Computed values

We ran LDA on Nb₃TiC₂ in P3m1 and found that its ΔEf is -0.6 eV per atom.